Calculated properties

| Formula | Method | Cl-Si bond length in the transition state (breaking bond) [Å] | TS imaginary mode frequency with a frozen slab (absolute value) [cm-1] | Total net Bader charge of the adsorbed species in the TS geometry [e] | ZPE correction to the forward barrier [eV] |
|---|---|---|---|---|---|
| dissociation of adsorbed SiCl3 into SiCl2* and Cl* on Si-terminated NbSi2(10-12) | rev-vdW-DF2 | 2.42 | 43 | -0.64 | -0.01 |
| the reaction SiHCl2* → SiHCl* + Cl* on Mo/Si-terminated tetragonal MoSi2(110) | rev-vdW-DF2 | 3.02 | 49 | -0.60 | -0.01 |
| reaction cyclo[CH(SiCl3)CHCHCHCH]* → cyclo[CH(SiCl2)CHCHCHCH]* + Cl* on Ni/Si-terminated NiSi(010) (axes b < a < c) | rev-vdW-DF2 | 2.84 | 114 | -1.75 | -0.04 |